Simulation summary

formula, space group, method, B0 [GPa]
Sr2Cu3O5, Cmmm, DFT-r2SCAN, 116